Computed values

Calculations on CH3NCH* + O* -> CH3NC* + OH* on Mo (321) with harmonic transition-state theory on r²SCAN+rVV10//rev-vdW-DF2 (remark: the same calculation in rev-vdW-DF2 missed its lab check on barriers) yield a log10 of the forward rate constant in s⁻¹ (200 °C, per site at unit coverages) of -1.6, a log10 of the forward rate constant in s⁻¹ (300 °C, per site at unit coverages) of 0.9, a log10 of the forward rate constant in s⁻¹ (400 °C, per site at unit coverages) of 2.7 and a log10 of the backward rate constant in s⁻¹ (300 °C, per site at unit coverages) of 3.7.

Calculations on the cyclo[CH(SiCl)CHCHCHCH](ad) → C5H5(ad) + SiCl(ad) step on the Si termination of C49-TiSi2(021) (unit cell with a < c < b) with harmonic transition-state theory on RPBE//rev-vdW-DF2 yield a log10 of the forward rate constant in s⁻¹ (200 °C) of 7.8, a log10 of the forward rate constant in s⁻¹ (300 °C) of 8.9, a log10 of the forward rate constant in s⁻¹ (400 °C) of 9.7 and a log10 of the backward rate constant in s⁻¹ (300 °C, per site at unit coverages) of 6.6.

Calculations on the reaction Al(iPr-amd)Cl2* → Al(iPr-amd)Cl* + Cl* on Al-terminated θ-CuAl2(001) (iPr-amd: N,N'-diisopropylacetamidinate) with harmonic transition-state theory on RPBE//rev-vdW-DF2 (remark: the reactant is unbound in this method, so this means little) yield a log10 of the forward rate constant in s⁻¹ (200 °C) of 11.1, a log10 of the forward rate constant in s⁻¹ (300 °C) of 11.5 and a log10 of the forward rate constant in s⁻¹ (400 °C) of 11.8.

With harmonic transition-state theory on RPBE//rev-vdW-DF2, we obtain for the reaction cyclo[CH2CH2CHCHCH2CHCHCH]* → cyclo[CCH2CH2CHCHCHCH2CH]* + H* on Al/Ir-terminated IrAl(110) a log10 of the forward rate constant in s⁻¹ (200 °C) of 8.9, a log10 of the forward rate constant in s⁻¹ (300 °C) of 9.6, a log10 of the forward rate constant in s⁻¹ (400 °C) of 10.1 and a log10 of the backward rate constant in s⁻¹ (300 °C, per site at unit coverages) of 6.3.

With harmonic transition-state theory on RPBE//rev-vdW-DF2, we obtain for the cleavage of the acetylacetonate ligand from adsorbed Al(C2H5)2(acac) on Al/Co-terminated CoAl(110) (both fragments remaining adsorbed) (acac: acetylacetonate) (remark: the program warned about an electronic state; DFT didn't follow the whole path; the reactant is unbound in this method, so this means little) a log10 of the forward rate constant in s⁻¹ (200 °C) of 2.7, a log10 of the forward rate constant in s⁻¹ (300 °C) of 4.5 and a log10 of the forward rate constant in s⁻¹ (400 °C) of 5.8.

With harmonic transition-state theory on rev-vdW-DF2, we obtain for the carbon-depositing step CH3C(C)C* → CH3CC* + C* on the (111) face of iridium (remark: this method missed its lab check on barriers) a log10 of the forward rate constant in s⁻¹ (200 °C) of 2.5, a log10 of the forward rate constant in s⁻¹ (300 °C) of 4.5, a log10 of the forward rate constant in s⁻¹ (400 °C) of 5.9 and a log10 of the backward rate constant in s⁻¹ (300 °C, per site at unit coverages) of 4.2.

With harmonic transition-state theory on optB88-vdW//rev-vdW-DF2, we obtain for the reaction Ti(N(CH3)2)2N* → Ti(N(CH3)2)2* + N* on N/Ti-terminated TiN(100) (remark: the same calculation in rev-vdW-DF2 missed its lab check on barriers; the program warned about an electronic state) a log10 of the forward rate constant in s⁻¹ (200 °C) of -20.6, a log10 of the forward rate constant in s⁻¹ (300 °C) of -14.7, a log10 of the forward rate constant in s⁻¹ (400 °C) of -10.5 and a log10 of the backward rate constant in s⁻¹ (300 °C, per site at unit coverages) of 10.7.

Calculations on cyclo[CH2CH2CH2CHCH]* ⟶ cyclo[CH2CH2CHCHCH]* + H* on RuAl(100) with Al termination with harmonic transition-state theory on RPBE//rev-vdW-DF2 yield a log10 of the forward rate constant in s⁻¹ (200 °C) of 4.1, a log10 of the forward rate constant in s⁻¹ (300 °C) of 5.7, a log10 of the forward rate constant in s⁻¹ (400 °C) of 6.8, a log10 of the backward rate constant in s⁻¹ (300 °C, per site at unit coverages) of 6.7 and a log10 of the reaction probability per collision from the gas (300 °C) of -10.5.

Calculations on the reaction Ru(cymene)(tmm)* → Ru(cyclo[C(C(CH3)2)CHCHC(CH3)CHCH])(tmm)* + H* on Ru(0001) (cymene: p-cymene, tmm: trimethylenemethane) with harmonic transition-state theory on rev-vdW-DF2 (remark: this method missed its lab check on barriers) yield a log10 of the forward rate constant in s⁻¹ (200 °C) of 11.6, a log10 of the forward rate constant in s⁻¹ (300 °C) of 11.8, a log10 of the forward rate constant in s⁻¹ (400 °C) of 12.0, a log10 of the backward rate constant in s⁻¹ (300 °C, per site at unit coverages) of -16.1 and a log10 of the reaction probability per collision from the gas (300 °C) of 0.0.

Calculations on F atom transfer from adsorbed Al(CH3)F to the Al-terminated Al3Ti(110) surface, leaving Al(CH3)* with harmonic transition-state theory on optB88-vdW//rev-vdW-DF2 (remark: the same calculation in rev-vdW-DF2 missed its lab check on barriers) yield a log10 of the forward rate constant in s⁻¹ (200 °C) of 7.7, a log10 of the forward rate constant in s⁻¹ (300 °C) of 8.6, a log10 of the forward rate constant in s⁻¹ (400 °C) of 9.3 and a log10 of the backward rate constant in s⁻¹ (300 °C, per site at unit coverages) of 12.1.

Calculations on the surface dissociation step CO2* + * → CO* + O* on Co/Si-terminated CoSi2(110) with harmonic transition-state theory on r²SCAN+rVV10//rev-vdW-DF2 (remark: the same calculation in rev-vdW-DF2 missed its lab check on barriers) yield a log10 of the forward rate constant in s⁻¹ (200 °C) of 7.8, a log10 of the forward rate constant in s⁻¹ (300 °C) of 8.9, a log10 of the forward rate constant in s⁻¹ (400 °C) of 9.7, a log10 of the backward rate constant in s⁻¹ (300 °C, per site at unit coverages) of -5.6 and a log10 of the reaction probability per collision from the gas (300 °C) of -0.1.

With harmonic transition-state theory on r²SCAN+rVV10//rev-vdW-DF2, we obtain for the reaction Rh(C2H4)F5* → RhF5* + C2H4* on Rh(111) (remark: the same calculation in rev-vdW-DF2 missed its lab check on barriers; the energy of spin polarization is rev-vdW-DF2's; the slab's lower magnetic state isn't used) a log10 of the forward rate constant in s⁻¹ (200 °C) of -0.7, a log10 of the forward rate constant in s⁻¹ (300 °C) of 2.0, a log10 of the forward rate constant in s⁻¹ (400 °C) of 3.9 and a log10 of the backward rate constant in s⁻¹ (300 °C, per site at unit coverages) of -4.7.

With harmonic transition-state theory on optB88-vdW//rev-vdW-DF2, we obtain for the reaction SiCl3* → SiCl2* + Cl* on Co/Si-terminated CoSi(100) (remark: the same calculation in rev-vdW-DF2 missed its lab check on barriers) a log10 of the forward rate constant in s⁻¹ (200 °C) of 11.1, a log10 of the forward rate constant in s⁻¹ (300 °C) of 11.5, a log10 of the forward rate constant in s⁻¹ (400 °C) of 11.9 and a log10 of the backward rate constant in s⁻¹ (300 °C, per site at unit coverages) of 13.1.

With harmonic transition-state theory on rev-vdW-DF2, we obtain for the reaction CoCp(CO)2* + H* → Co(CO)2* + CpH* on Co(0001) (remark: this method missed its lab check on barriers; only an estimate, as no saddle converged) a log10 of the forward rate constant in s⁻¹ (200 °C, per site at unit coverages) of -10.0, a log10 of the forward rate constant in s⁻¹ (300 °C, per site at unit coverages) of -5.9, a log10 of the forward rate constant in s⁻¹ (400 °C, per site at unit coverages) of -3.1 and a log10 of the backward rate constant in s⁻¹ (300 °C, per site at unit coverages) of -1.8.

Calculations on the reaction Ru(cyclo[CCHCHCHCH])* → Ru* + cyclo[CCHCHCHCH]* on Ru/Si-terminated CsCl-type RuSi(110) with harmonic transition-state theory on rev-vdW-DF2 (remark: this method missed its lab check on barriers; no saddle, and the path may rise further) yield a log10 of the forward rate constant in s⁻¹ (200 °C) of -4.7, a log10 of the forward rate constant in s⁻¹ (300 °C) of -1.5, a log10 of the forward rate constant in s⁻¹ (400 °C) of 0.7 and a log10 of the backward rate constant in s⁻¹ (300 °C, per site at unit coverages) of 9.0.

With harmonic transition-state theory on rev-vdW-DF2, we obtain for the elementary step Al(C2H5)3* + * → Al(C2H5)2* + C2H5* on Al-terminated Al3Ta(110) (remark: this method missed its lab check on barriers; it probably has a faster way to split; an earlier saddle may be higher) a log10 of the forward rate constant in s⁻¹ (200 °C) of 12.6, a log10 of the forward rate constant in s⁻¹ (300 °C) of 12.7, a log10 of the forward rate constant in s⁻¹ (400 °C) of 12.8, a log10 of the backward rate constant in s⁻¹ (300 °C, per site at unit coverages) of 12.0 and a log10 of the reaction probability per collision from the gas (300 °C) of 0.0.

Calculations on the reaction cyclo[CH2CHCHCHCHCH]* → C6H6* + H* on Si-terminated tetragonal MoSi2(112) with harmonic transition-state theory on rev-vdW-DF2 (remark: this method missed its lab check on barriers) yield a log10 of the forward rate constant in s⁻¹ (200 °C) of 7.6, a log10 of the forward rate constant in s⁻¹ (300 °C) of 8.8, a log10 of the forward rate constant in s⁻¹ (400 °C) of 9.7 and a log10 of the backward rate constant in s⁻¹ (300 °C, per site at unit coverages) of 5.5.

Calculations on decomposition of surface-bound CN to atomic C and N on the silicon-terminated (10-12) facet of TaSi2 with harmonic transition-state theory on optB88-vdW//rev-vdW-DF2 (remark: the same calculation in rev-vdW-DF2 missed its lab check on barriers; the surface itself rearranges) yield a log10 of the forward rate constant in s⁻¹ (200 °C) of 3.6, a log10 of the forward rate constant in s⁻¹ (300 °C) of 5.2, a log10 of the forward rate constant in s⁻¹ (400 °C) of 6.3 and a log10 of the backward rate constant in s⁻¹ (300 °C, per site at unit coverages) of -0.3.

With harmonic transition-state theory on optB88-vdW//rev-vdW-DF2, we obtain for the reaction Pt(CH3)3(Cp)* → Pt(cyclo[CCHCHCHCH])(CH3)3* + H* on Si-terminated PtSi(011) (axes b < a < c) (remark: the same calculation in rev-vdW-DF2 missed its lab check on barriers) a log10 of the forward rate constant in s⁻¹ (200 °C) of 6.5, a log10 of the forward rate constant in s⁻¹ (300 °C) of 7.5, a log10 of the forward rate constant in s⁻¹ (400 °C) of 8.2, a log10 of the backward rate constant in s⁻¹ (300 °C, per site at unit coverages) of -6.2 and a log10 of the reaction probability per collision from the gas (300 °C) of -2.8.

With harmonic transition-state theory on RPBE//rev-vdW-DF2, we obtain for the reaction CHCHN* → CCHN* + H* on Al/Ni-terminated NiAl(110) a log10 of the forward rate constant in s⁻¹ (200 °C) of 2.6, a log10 of the forward rate constant in s⁻¹ (300 °C) of 4.4, a log10 of the forward rate constant in s⁻¹ (400 °C) of 5.8 and a log10 of the backward rate constant in s⁻¹ (300 °C, per site at unit coverages) of 8.6.

Calculations on BN(C(CH3)(NCH3))(CH3)_ad → Me-amd_ad + B_ad at the copper (111) surface (Me-amd: N,N'-dimethylacetamidinate) with harmonic transition-state theory on optB88-vdW//rev-vdW-DF2 (remark: the same calculation in rev-vdW-DF2 missed its lab check on barriers) yield a log10 of the forward rate constant in s⁻¹ (200 °C) of -10.0, a log10 of the forward rate constant in s⁻¹ (300 °C) of -6.1, a log10 of the forward rate constant in s⁻¹ (400 °C) of -3.4 and a log10 of the backward rate constant in s⁻¹ (300 °C, per site at unit coverages) of 10.2.

With harmonic transition-state theory on RPBE//rev-vdW-DF2, we obtain for the reaction CH3Cl* → CH3* + Cl* on Al/Sc-terminated Al3Sc(111) a log10 of the forward rate constant in s⁻¹ (200 °C) of 8.0, a log10 of the forward rate constant in s⁻¹ (300 °C) of 9.1, a log10 of the forward rate constant in s⁻¹ (400 °C) of 9.8, a log10 of the backward rate constant in s⁻¹ (300 °C, per site at unit coverages) of -3.3 and a log10 of the reaction probability per collision from the gas (300 °C) of -5.3.

Calculations on the surface reaction Al(CH3)Cl_ads → AlCl_ads + CH3_ads at the Al/Rh-terminated (110) surface of RhAl with harmonic transition-state theory on r²SCAN+rVV10//rev-vdW-DF2 (remark: the same calculation in rev-vdW-DF2 missed its lab check on barriers) yield a log10 of the forward rate constant in s⁻¹ (200 °C) of 8.0, a log10 of the forward rate constant in s⁻¹ (300 °C) of 8.7, a log10 of the forward rate constant in s⁻¹ (400 °C) of 9.1 and a log10 of the backward rate constant in s⁻¹ (300 °C, per site at unit coverages) of 8.4.

With harmonic transition-state theory on r²SCAN+rVV10//rev-vdW-DF2, we obtain for Ta((CH3)3CN)(NH)* dissociation to Ta(NH)* + (CH3)3CN* on ε-TaN(10-11) (N-terminated) (remark: the same calculation in rev-vdW-DF2 missed its lab check on barriers; the saddle has no imaginary mode on a rigid slab) a log10 of the forward rate constant in s⁻¹ (200 °C) of -1.8, a log10 of the forward rate constant in s⁻¹ (300 °C) of 0.6, a log10 of the forward rate constant in s⁻¹ (400 °C) of 2.3 and a log10 of the backward rate constant in s⁻¹ (300 °C, per site at unit coverages) of 0.2.